Computed values

Calculations on a 2D sheet of BiSb₃Te₂Se₄ with HSE06@PBE (remark: doubtful) yield an ionization energy of 5.51 eV.
Calculations on the (100) facet of orthorhombic PtSi (11.2 Å thick layer) with optB86b-vdW (remark: doubtful: it includes the strain energy of another functional's geometry) yield a surface energy of 1.77 J/m².
Calculations on a (100) thin film of TaAs (thickness ≈ 9 Å, P substituted for the outermost As) with GGA-PBE yield a mean distance to the nearest neighbour of 2.524 Å, a height between the outermost atoms of 6.888 Å and a distance from a replaced site to the nearest atom of the rest of the film of 2.439 Å.
With PET-OMat-S+D3(BJ) (machine-learned potential), we obtain for Zr₂Sn₂S₇Se (P3m1) a bulk modulus of 38 GPa.
With GGA-PBEsol, we obtain for CuAlTe₂ (P3m1) a lattice constant a of 4.236 Å and a lattice constant c of 6.963 Å.
Calculations on a 2D sheet of GeBiSbTe₄ (R3m) (2 monolayers) with HSE06 (remark: doubtful) yield an electron affinity of 4.12 eV.
Calculations on a Zr substitutional on Sc (site 2 of 2) in YScAlN₃ (P1) (substituted fraction x = 1/4) with LAK (remark: doubtful: it includes the strain energy of another functional's geometry) yield a substitution energy of 0.63 eV.
Calculations on neutral Te on the Sb site (next to 6 Te) in Sb₂SeTe₂ (R3m) (35-atom supercell) with PBE+D3(BJ) (remark: doubtful) yield a net spin moment of the cell of 0.177 μB and a largest spin moment on one atom of 0.026 μB.